Calculations on F on O's site next to La on Hf's site in monoclinic HfO2 in P21/c (charge 0, on the O site with 3 Hf at 2.04 to 2.14 Å, atom: O with 2 Hf at 1.98 to 2.09 Å and 1 La at 2.24 Å, 2.2 Å from the defect) with r²SCAN ΔSCF (remark: such values missed their lab check) yield a core-level O 1s binding-energy shift (relative to the same site in the perfect crystal) of -0.39 eV, a core-level O 1s binding-energy shift (relative to the mean over O's sites in the perfect crystal) of -0.64 eV, an initial-state part of the O 1s shift (relative to the same site in the perfect crystal) of -0.38 eV and a final-state (screening) part of the O 1s shift (relative to the same site in the perfect crystal) of -0.01 eV.

Calculations on a surface O atom (bonded to H and 2 La, and to Si of the adsorbate; donating an H bond to O; 0.2 Å above the adsorbate-free surface's top heavy atom) beside the adsorbed product of the step O-H* + Si2Cl6 → O-Si(SiCl3)Cl2* + HCl (SiCl3 = trichlorosilyl) on hydroxylated hexagonal La2O3(0001), with 10.0 OH per nm² (coverage 0.83 per nm²) with HSE06 ΔSCF on r²SCAN+rVV10 geometries (remark: its lab check passed, but had no case like this; one of several forms of this termination; the surface is metastable, as it has a lower form; the substrate's O line converged slowly; the product may have lower forms; a little less sure, as it converged slowly) yield a core-level O 1s binding-energy shift (relative to the substrate's own line) of 3.32 eV.

With r²SCAN ΔSCF on HSE06 geometries, we obtain for an O atom (bonded to 1 C at 1.47 Å and 1 Si at 1.65 Å with an angle of 128°; 5.0 Å from the defect's centre; 1.2 Å into the amorphous SiO2 from the interface) at an O vacancy (charge 0; 0.3 Å into the amorphous SiO2 from the interface) in a stack of SiO2 on 4H-SiC(1-100) (remark: atoms' shifts narrowly missed their lab check; one small model of the interface) a core-level O 1s binding-energy shift (relative to the same atom without the defect) of 0.03 eV.

Calculations on the Hf–Y complex (Hf_Al–Y_Al) in alpha-Al2O3 in R-3c (charge +1, atom: O with 2 Al at 1.87 to 1.88 Å, 1 Hf at 2.09 Å and 1 Y at 2.36 Å, 2.1 Å from the defect) with PBEsol ΔSCF on r²SCAN geometries (remark: such values missed their lab check) yield a core-level O 1s binding-energy shift (relative to the perfect crystal) of 0.15 eV.